Calculated properties

1. La₂AlB₁₀ (I4̄m2): DFT (r2SCAN) D_calc 4.50 g/cm^3, E_compound − E_competing phases 54 meV atom⁻¹, cohesive energy of the solid 6.20 eV per atom, density of states at the Fermi level 0.18 per eV per atom
2. Sc₂Hf₂N₃F₂ (R3̄m): DFT (r2SCAN) volume 12.0 A^3/atom
3. Co₁₆MoO₄(TeO₆)₄(TeO₃)₃ (P1): r²SCAN+U+rVV10 highest magnetic moment on any atom 2.62 Bohr magnetons, μ_0M_s 0.19 T, energy by which FM order is favored over the best competing order -10 meV per magnetic atom
4. NaHg₂AlO₄ (P2/c): r²SCAN, with faces that a learned potential relaxed and DFT didn't E_f (5 nm NP, from slabs relaxed by MLIP, not DFT) -1.470 eV per atom
5. LiSrSc₂Zn₆ (R3m): r²SCAN+rVV10 formation energy -0.30 eV per atom
6. HfTiN (Pmn21): DFT (r2SCAN) net magnetic moment μ 0.00 μB per atom
7. Ta₄VO₅(AsO₄)₅ (P4/n): r²SCAN+D4 volume 12.0 A^3/atom
8. Nb4Mo10P7S14 (P321): DFT (r2SCAN) formation energy -0.94 eV per atom